Simulation summary

| crystal | case | theory | remark | ΔE_rxn (separated products) [eV] |
|---|---|---|---|---|
| otherwise H-covered AlN(0001) | reaction SiH3* + H* → SiH4(g) (recombinative desorption) at two neighbouring top atoms (Al-SiH3 and Al-H), H on three top atoms in four, 1.00 nm² cell | r²SCAN+rVV10 | not checked against measurements | 3.03 |